Computed values

compound, symmetry, case, theory, remark, result
AgBaF5, "P-1, #2", p-type conduction, r²SCAN + SOC, "The undoped crystal's own electrons and holes change the coefficient by 10 μV/K or more up to 10¹⁸ per cm³ at 900 K, and the second set's often at heavier doping and lower temperature too. Those values hang on the gap, and on giving electrons and holes the same relaxation time. r2SCAN usually makes a gap too narrow. HSE06 gives these bands a gap of 2.98 eV", (PF/τ)_max (300 K) 14 ×10¹⁰ W/(m K² s); (PF/τ)_max (600 K) 14 ×10¹⁰ W/(m K² s); (PF/τ)_max (900 K) 12 ×10¹⁰ W/(m K² s)
Zn2Si2As3P, "C2, #5", p-type conduction, HSE06 + SOC, -, maximum PF/τ at 300 K with a Seebeck coefficient of at least 100 μV/K in magnitude 8.4 ×10¹⁰ W/(m K² s); maximum PF/τ at 600 K with a Seebeck coefficient of at least 100 μV/K in magnitude 36 ×10¹⁰ W/(m K² s)
MoMgN2, "P63/mmc, #194", p-type conduction, HSE06 + SOC, -, (PF/τ)_max (300 K) 3.2 ×10¹⁰ W/(m K² s); (PF/τ)_max (600 K) 9.2 ×10¹⁰ W/(m K² s); (PF/τ)_max (900 K) 16 ×10¹⁰ W/(m K² s)
Bi2Pt4Hf3Sb2, "I-42m, #121", CB electrons, r²SCAN + SOC, "The undoped crystal's own electrons and holes change the coefficient by 10 μV/K or more up to 10¹⁸ per cm³ at 600 K and up to 10¹⁹ at 900 K, and the second set's often at heavier doping and lower temperature too. Those values hang on the gap, and on giving electrons and holes the same relaxation time. HSE06 gives these bands a gap of 0.71 eV", (PF/τ)_max (300 K) 5.7 ×10¹⁰ W/(m K² s); (PF/τ)_max (600 K) 16 ×10¹⁰ W/(m K² s); (PF/τ)_max (900 K) 28 ×10¹⁰ W/(m K² s)
Cu2BeSiSe4, I-42m, electrons, HSE06 + SOC, -, (PF/τ)_max (300 K) 6.6 ×10¹⁰ W/(m K² s); (PF/τ)_max (600 K) 26 ×10¹⁰ W/(m K² s); (PF/τ)_max (900 K) 56 ×10¹⁰ W/(m K² s)
Ba3As2P, "P-62m, #189", p-type conduction, r²SCAN + SOC, "The undoped crystal's own electrons and holes change the coefficient by 10 μV/K or more up to 10¹⁸ per cm³ at 600 K and up to 10²⁰ at 900 K, and the second set's often at heavier doping and lower temperature too. Those values, of which some even have their sign reversed, hang on the gap, and on giving electrons and holes the same relaxation time. r2SCAN usually makes a gap too narrow. HSE06 gives these bands a gap of 0.91 eV", maximum PF/τ at 300 K with a Seebeck coefficient of at least 100 μV/K in magnitude 6.1 ×10¹⁰ W/(m K² s)
CdTm2Ge2, "P4/mbm, #127", p-type conduction, r²SCAN + SOC, "The undoped crystal's own electrons and holes change the coefficient by 10 μV/K or more up to 10²¹ per cm³ at 300 K, up to 10²¹ at 600 K and up to 10²¹ at 900 K, and the second set's often at heavier doping and lower temperature too. Those values, of which some even have their sign reversed, hang on the overlap, and on giving electrons and holes the same relaxation time. r2SCAN can close a real gap. In the DFT code and without spin-orbit coupling, HSE06 gives these bands no gap", (PF/τ)_max (300 K) 0.014 ×10¹⁰ W/(m K² s); (PF/τ)_max (600 K) 0.27 ×10¹⁰ W/(m K² s); (PF/τ)_max (900 K) 1.4 ×10¹⁰ W/(m K² s)
C8H5N4NaO4, "P-1, #2", p-type conduction, r²SCAN + SOC, "The holes are so heavy that they may hop rather than move in bands, which the calculation assumes", (PF/τ)_max (300 K) 3.7 ×10¹⁰ W/(m K² s); (PF/τ)_max (600 K) 4.0 ×10¹⁰ W/(m K² s); (PF/τ)_max (900 K) 3.5 ×10¹⁰ W/(m K² s)
AlLuO3, "I4/mcm, #140", CB electrons, HSE06 + SOC, -, (PF/τ)_max (300 K) 3.7 ×10¹⁰ W/(m K² s); (PF/τ)_max (600 K) 10 ×10¹⁰ W/(m K² s); (PF/τ)_max (900 K) 18 ×10¹⁰ W/(m K² s)
Ga2YBO6, "C2/c, #15", CB electrons, HSE06 + SOC, -, (PF/τ)_max (300 K) 2.8 ×10¹⁰ W/(m K² s); (PF/τ)_max (600 K) 7.7 ×10¹⁰ W/(m K² s); (PF/τ)_max (900 K) 14 ×10¹⁰ W/(m K² s)
WLu2O6, "P2/c, #13", CB electrons, HSE06 + SOC, "The electrons are so heavy that they may hop rather than move in bands, which the calculation assumes", (PF/τ)_max (300 K) 7.2 ×10¹⁰ W/(m K² s); (PF/τ)_max (600 K) 10 ×10¹⁰ W/(m K² s); (PF/τ)_max (900 K) 10 ×10¹⁰ W/(m K² s)
chalcopyrite ZnGeSb2, -, CB electrons, r²SCAN + SOC, "The undoped crystal's own electrons and holes change the coefficient by 10 μV/K or more up to 10¹⁸ per cm³ at 300 K, up to 10¹⁹ at 600 K and up to 10²⁰ at 900 K, and the second set's often at heavier doping and lower temperature too. Those values hang on the gap, and on giving electrons and holes the same relaxation time. r2SCAN usually makes a gap too narrow. HSE06 gives these bands a gap of 0.47 eV", maximum PF/τ at 300 K with a Seebeck coefficient of at least 100 μV/K in magnitude 11 ×10¹⁰ W/(m K² s); maximum PF/τ at 600 K with a Seebeck coefficient of at least 100 μV/K in magnitude 45 ×10¹⁰ W/(m K² s)
CuErSrS3, "Cmcm, #63", CB electrons, r²SCAN + SOC, -, (PF/τ)_max (300 K) 3.9 ×10¹⁰ W/(m K² s); (PF/τ)_max (600 K) 11 ×10¹⁰ W/(m K² s); (PF/τ)_max (900 K) 20 ×10¹⁰ W/(m K² s)
TaMg2N3, "C2/m, #12", CB electrons, r²SCAN + SOC, -, (PF/τ)_max (300 K) 10 ×10¹⁰ W/(m K² s); (PF/τ)_max (600 K) 28 ×10¹⁰ W/(m K² s); (PF/τ)_max (900 K) 48 ×10¹⁰ W/(m K² s)
MgS, F-43m, holes, HSE06 + SOC, -, (PF/τ)_max (300 K) 28 ×10¹⁰ W/(m K² s); (PF/τ)_max (600 K) 72 ×10¹⁰ W/(m K² s); (PF/τ)_max (900 K) 110 ×10¹⁰ W/(m K² s)
InBiO3, "Pcca, #54", p-type conduction, HSE06 + SOC, -, (PF/τ)_max (300 K) 20 ×10¹⁰ W/(m K² s); (PF/τ)_max (600 K) 32 ×10¹⁰ W/(m K² s); (PF/τ)_max (900 K) 37 ×10¹⁰ W/(m K² s)
PdS2, C2/m, holes, r²SCAN + SOC, "The undoped crystal's own electrons and holes change the coefficient by 10 μV/K or more up to 10¹⁹ per cm³ at 300 K, up to 10²⁰ at 600 K and up to 10²⁰ at 900 K, and the second set's often at heavier doping and lower temperature too. Those values, of which some even have their sign reversed, hang on the gap, and on giving electrons and holes the same relaxation time. r2SCAN usually makes a gap too narrow. HSE06 gives these bands a gap of 0.84 eV", (PF/τ)_max (300 K) 12 ×10¹⁰ W/(m K² s); (PF/τ)_max (600 K) 27 ×10¹⁰ W/(m K² s); (PF/τ)_max (900 K) 31 ×10¹⁰ W/(m K² s)
ScY5N6, "C2/m, #12", CB electrons, HSE06 + SOC, -, (PF/τ)_max (300 K) 9.5 ×10¹⁰ W/(m K² s); (PF/τ)_max (600 K) 26 ×10¹⁰ W/(m K² s); (PF/τ)_max (900 K) 46 ×10¹⁰ W/(m K² s)
WZnMg2N4, "I-42m, #121", CB electrons, r²SCAN + SOC, -, (PF/τ)_max (300 K) 5.4 ×10¹⁰ W/(m K² s); (PF/τ)_max (600 K) 14 ×10¹⁰ W/(m K² s); (PF/τ)_max (900 K) 25 ×10¹⁰ W/(m K² s)
PtCs2H4, "P42/mnm, #136", p-type conduction, r²SCAN + SOC, "The holes are so heavy that they may hop rather than move in bands, which the calculation assumes", (PF/τ)_max (300 K) 4.0 ×10¹⁰ W/(m K² s); (PF/τ)_max (600 K) 3.0 ×10¹⁰ W/(m K² s); (PF/τ)_max (900 K) 2.3 ×10¹⁰ W/(m K² s)
AuBS2, "C2/c, #15", p-type conduction, HSE06 + SOC, -, (PF/τ)_max (300 K) 8.0 ×10¹⁰ W/(m K² s); (PF/τ)_max (600 K) 21 ×10¹⁰ W/(m K² s); (PF/τ)_max (900 K) 34 ×10¹⁰ W/(m K² s)
Bi2SmO4I, "P4/mmm, #123", p-type conduction, HSE06, -, (PF/τ)_max (300 K) 17 ×10¹⁰ W/(m K² s); (PF/τ)_max (600 K) 34 ×10¹⁰ W/(m K² s); (PF/τ)_max (900 K) 58 ×10¹⁰ W/(m K² s)
β-GaLiO2, -, CB electrons, r²SCAN + SOC, -, (PF/τ)_max (300 K) 2.7 ×10¹⁰ W/(m K² s); (PF/τ)_max (600 K) 7.4 ×10¹⁰ W/(m K² s); (PF/τ)_max (900 K) 13 ×10¹⁰ W/(m K² s)
In2Ag2Te3Se, "C2, #5", CB electrons, HSE06 + SOC, -, (PF/τ)_max (300 K) 1.1 ×10¹⁰ W/(m K² s); (PF/τ)_max (600 K) 3.0 ×10¹⁰ W/(m K² s); (PF/τ)_max (900 K) 5.5 ×10¹⁰ W/(m K² s)